First-principles data

formula	space group	system	functional	remark	result
In2Ga2SeTe3	Pmm2	at 4.5 GPa	DFT-PBEsol	-	V/N 24.1 Å^3/atom
TaNbP2	P-6m2	-	DFT-PBE	-	density of states within about 0.2 eV of the Fermi energy 0.593 states/eV per atom; avg. Fermi velocity v_F 3.532 10⁵ m/s
Cr4S3OBr4	-	sheet, +0.5% biaxial strain in its plane	DFT-PBEsol	-	mean nearest-neighbour distance 2.288 Å; thickness between the outermost atoms 5.582 Å; minimum distance from O to its nearest neighbors 2.064 Å; distance from O to its farthest first-shell neighbor 2.165 Å
MgV2F8	I4/mmm	-	DFT-r2SCAN	-	magnetic moment 0.36 μB per atom
Li2SbNbO6	R-3	-	DFT (LDA)	-	calculated E_g^dir 3.441 eV
BaSrZr2O6	P4/mmm	-	LAK	-	electron band mass 0.54 m_e
CSi3	P3	-	mBJ	-	calculated energy band gap 1.01 eV
silver selenide	Fm-3m	biaxial ε_∥ = +2.4%, (001) plane	DFT-r2SCAN	-	total energy per atom referenced to zero strain 0.967 meV/atom; mean in-plane stress (negative in compression) 0.424 GPa
WMoO6	P4/nmm	biaxial ε_∥ = +1.5%, (001) plane	DFT-PBEsol	doubtful: the gap is so narrow that the bands may be crossed or inverted	calculated E_g^dir 0.132 eV
GaS	-	sheet, +1.6% uniaxial strain along a shortest lattice vector, other dimensions held	SevenNet-l3i5+D3(BJ) (machine-learned potential)	-	total energy per atom referenced to zero strain 1.559 meV/atom; uniaxial stress (tension positive) 1.095 N/m
Ga8P7Sb	Cm	-	GFN1-xTB (tight binding)	without LO-TO splitting	highest optical phonon frequency at Γ 338 1/cm
MnWF6	R-3	biaxial ε_∥ = -0.8%, (0001) plane	PW91	-	density of states within about 0.2 eV of the Fermi energy 0.842 states/eV per atom; spin polarization P close to the Fermi level -100 %; largest atomic spin magnetic moment 4.564 Bohr magnetons
SnGeSTe	Cm	-	DFT-PBE	-	V/N 27.2 Å^3/atom
Co2Pd	P-3m1	uniaxial [0001] strain of +1.5%, laterally clamped	DFT-PBEsol	-	density of states within about 0.2 eV of the Fermi energy 0.897 states/eV per atom; avg. Fermi velocity v_F 3.622 10⁵ m/s; spin polarization P close to the Fermi level -61.56 %; largest atomic spin magnetic moment 1.795 Bohr magnetons
Mg2CdBeS4	Cm	-	DFT-PBEsol	-	average nearest-neighbor distance at the 4-coordinate Be site 2.192 Å
BaSrBi6	P4/mmm	uniaxial [100] strain of -3%, laterally clamped	DFT-PBE	-	calculated energy band gap 0.00 eV